Formula  System  Theory  Remark  Result
otherwise H-covered Si(001) with a (2×1) reconstruction  reaction H2O(g) → OH* + H* (dissociative adsorption) at the two atoms of one dimer (bare Si and bare Si), A = 2.36 nm² per surface cell  HSE06-D3(BJ)//r2SCAN+rVV10 with a ωB97M-V cluster correction  r2SCAN+rVV10 missed its lab check on barriers  activation barrier (from the adsorbed state) 0.38 eV; transition-state energy (relative to the separated reactants) -0.44 eV; reverse barrier 2.39 eV
SiO2(101) surface (α-cristobalite) bearing 4.9 OH/nm² as single silanols  reaction O-HfI3* + H2O → O-HfI2(OH)* + HI (co-reactant's ligand exchange; following O-H* + HfI4 → O-HfI3* + HI; the grafted Hf is bonded to one O and one OH of the surface), A = 1.63 nm² per surface cell  rev-vdW-DF2//r2SCAN+rVV10  r2SCAN+rVV10 missed its lab check on barriers  activation barrier (from the adsorbed state) 0.96 eV; transition-state energy (relative to the separated reactants) -0.08 eV; reverse barrier (from an intermediate) 0.23 eV; overall barrier (largest rise from any state to a later one, desorption included) 1.07 eV
amorphous Si3N4 with 4.3 NH2 and 4.3 NH per nm²  reaction Mo(C6H6)2 → Mo(C6H6)* + C6H6, 1.16 nm² cell  optB88-vdW//r2SCAN+rVV10  r2SCAN+rVV10 missed its lab check on barriers; a lower path may exist; its edge-sharing tetrahedra may be unusually reactive; one patch of a glass that a learned potential made; the saddle may be that of another motion; the slab has a lower form  activation barrier (from the adsorbed state) 1.95 eV
Si(001)-(2×1) with its surface layer replaced by Ge, otherwise H-covered  reaction Cl* + H* → HCl(g) (recombinative desorption) at the two atoms of one dimer (Ge-Cl and Ge-H), A = 2.36 nm² per surface cell  r2SCAN+rVV10  this method missed its lab check on barriers; no saddle was found  activation barrier 2.20 eV
clean Mo(110)  reaction SiMe3(NHSiMe3) → hmds* + H* (by N-H scission; SiMe3(NHSiMe3) = hexamethyldisilazane), A = 1.12 nm² per cell  rev-vdW-DF2//r2SCAN+rVV10  r2SCAN+rVV10 missed its lab check on barriers  activation barrier (from the adsorbed state) 0.68 eV; transition-state energy (relative to the separated reactants) -0.18 eV